Simulation summary

gas-phase electron-impact dissociative ionization RuH2(CO)4 + e⁻ → CO⁺ + RuH2(CO)3 + 2e⁻ by r2SCAN-D4//ωB97X-D3(BJ) (remark: not checked against measurements) → thermochemical threshold at 0 K 15.55 eV
gas-phase dissociative ionization e⁻ + AlCpH2 → AlCpH⁺ + H + 2 e⁻ by B2GP-PLYP-D3(BJ)//ωB97X-D3(BJ) (remark: not checked against measurements) → thermochemical threshold at 0 K 8.59 eV